Calculated properties

r2SCAN meta-GGA gives the hydrogen interstitial paired with boron at a substitutional site in diamond (C) (charge 0, C1 but nearly Cs symmetry, atom: the defect's H, with 1 C and 1 B as neighbours) a C–H–B bond angle of 108 °.
DFT (PBEsol) gives Si-doped Σ7 (321)[-111] symmetric tilt grain boundary in fcc Ir (0.83 nm² per solute atom) (remark: the same calculation in r2SCAN missed its lab check) a solute binding energy at the most stable site relative to a substitutional site in bulk Ir, negative if bound of -0.96 eV.
rev-vdW-DF2 predicts that an adlayer of SiF on Ni/Si-terminated NiSi(010) (axes b < a < c) (1.16 nm² cell) (remark: not checked against measurements; lies above a mixture of thinner and denser layers in rev-vdW-DF2) has a Ē_f per adsorbate (θ = 3.5 nm⁻², zero of energy: HF(g), SiH4(g), H2(g)) of -2.13 eV.
PBEsol + Boltzmann transport with a constant mean free path gives orthorhombic NbNiGe [Pnma, #62] (r²SCAN geometry, b < a < c setting) (remark: not checked against measurements) a three-axis average of the transverse orbital MR at a field-mean free path product of 100 T nm of 2.1 %, a three-axis average of the transverse orbital MR at a field-mean free path product of 1000 T nm of 45 %, an orbital contribution to the longitudinal magnetoresistance at Bλ = 100 T nm, averaged over x, y and z of 1.3 % and an orbital contribution to the longitudinal magnetoresistance at Bλ = 1000 T nm, averaged over x, y and z of 23 %.
ωB97M-V//ωB97X-D3(BJ) predicts that the gas-phase dissociation CH2=CMeCOOMe⁻ → CH3OCO + CH3CCH2⁻ (parent molecule: methyl methacrylate) (remark: not checked against measurements; the ion is at best metastable) has a ΔE of dissociation at 0 K of 3.59 eV.
ωB97X-D3(BJ) gives gaseous IrO2I2 (name: diiododioxoiridium) a central atom–ligand distance d(Ir–O) of 1.707 Å, a central atom–ligand distance d(Ir–I) of 2.529 Å, a bond angle ∠(I–Ir–I) of 91 °, an I-Ir-O bond angle of 109 ° and a bond angle ∠(O–Ir–O) of 124 °.
scalar-relativistic r2SCAN predicts that the Be–P pair (neutral atoms, isolated) (spin treatment: unrestricted, state: lowest found) has a spin-squared expectation value ⟨S²⟩ at 0.07 Å of 0.75, a spin-squared expectation value ⟨S²⟩ at 0.1 Å of 0.75, a spin-squared expectation value ⟨S²⟩ at 0.125 Å of 0.75, a spin-squared expectation value ⟨S²⟩ at 0.15 Å of 0.75, a spin-squared expectation value ⟨S²⟩ at 0.2 Å of 0.75 and a spin-squared expectation value ⟨S²⟩ at 0.25 Å of 0.75.
harmonic transition-state theory on RPBE//rev-vdW-DF2 predicts that the reaction CH3CH* → CH3C* + H* on W(110) has a log10 of the reverse reaction rate per site in s⁻¹ at unit coverages and 300 °C of 2.1.
CCSD(T)//ωB97X-D3(BJ) predicts that gaseous Ir(CO)(CNMe) (name: carbonyl(methyl isocyanide)iridium) (remark: not checked against measurements) has a vertical ionization energy of 7.50 eV, an adiabatic electron affinity (EA_a) of 1.61 eV and a VDE (anion) of 2.63 eV.
HSE06 hybrid DFT predicts that wurtzite GaN co-doped with Be (8.33% of cation sites) and Ge (8.33% of cation sites) (fully relaxed, single Ga40Be4Ge4N48 SQS, single domain) (remark: not checked against measurements) has an elastic stiffness coefficient c11 (Voigt notation) of 370 GPa, an elastic stiffness coefficient c12 (Voigt notation) of 130 GPa, an elastic stiffness coefficient c13 (Voigt notation) of 94 GPa, an elastic stiffness coefficient c33 (Voigt notation) of 395 GPa and an elastic stiffness coefficient c44 (Voigt notation) of 102 GPa.
PBEsol ΔSCF on r2SCAN+rVV10 geometries gives an F atom (bonded to Si of the surface) of reacted MoF6 (split into F5Mo (on N) and F (on Si)) on amorphous Si3N4 with NH2 and NH surface densities of 4.3 and 4.3 nm⁻², respectively (adsorption density 0.86 nm⁻²) (remark: not checked against measurements; one small patch, and a learned potential made the glass; the surface is metastable, as it has a lower form; other products may be lower) a F 1s core-level shift with respect to Mo-bound F in gaseous MoF6 of -2.91 eV.
r2SCAN molecular dynamics predicts that a recoiling Mg atom in MgO [Fm-3m] (bonded to 6 O, 184-atom cell at 0 K, kicked about 3° off [100], 3° from pointing at a bonded neighbour, on a line that passes 0.1 Å from the O atom 2.1 Å ahead, one trajectory after a recoil of 117 eV) has a PKA kinetic energy at t = 34.3 fs of 1.14 eV, a PKA kinetic energy at t = 51.47 fs of 1.45 eV, a PKA kinetic energy at t = 76.3 fs of 1.96 eV, a PKA kinetic energy at t = 113.99 fs of 0.44 eV, a PKA kinetic energy at t = 171.57 fs of 0.73 eV and a PKA kinetic energy at t = 257.46 fs of 0.69 eV.
ωB97M(2)//PBE0-D3(BJ) gives the gas-phase reaction SiH3Br → SiH2 + HBr (remark: not checked against measurements; the saddle lies below the separated products) an enthalpy of activation at 298 K (one step) of 296.8 kJ/mol.
PBEsol ΔSCF on r2SCAN+rVV10 geometries gives a C atom (bonded to H, 2 C and Ru; one of 7 alike) of intact adsorbed Ru(EtCp)2 on bare monoclinic ZrO2(-111) (coverage 0.75 per nm²) (remark: its lab check passed, but had no case like this) a C 1s binding energy (referenced to the vacuum level of the adsorbate-free surface, calibrated to one measured line) of 290.06 eV.
HSE06 ΔSCF on r2SCAN+rVV10 geometries gives a Si atom (bonded to N and 3 C) of intact adsorbed SiMe3(NMe2) on amorphous HfO2 surface with F at an areal density of 6.7 atoms/nm² (adsorption density 0.84 nm⁻²) (remark: not checked against measurements; one small patch, and a learned potential made the glass; the surface is metastable, as it has a lower form) a Si 2p3/2 core-level shift relative to Si bonded to N and 3 C in gas-phase SiMe3(NMe2) of 0.74 eV.
rev-vdW-DF2//r2SCAN+rVV10 predicts that the reaction O-H* + Sn(OMe)4 → O-Sn(OMe)3* + MeOH (first ligand exchange) on hydroxylated ZnO (wurtzite) (0001), 5.6 bridging OH/nm^2 (surface supercell of 1.08 nm²) (remark: r2SCAN+rVV10 missed its lab check on barriers; other bonds change too; the polar slab has an unscreened field) has a barrier height referenced to the adsorbed state of 0.63 eV and an overall activation energy, largest rise from any state to a later one, with desorption included of 1.16 eV.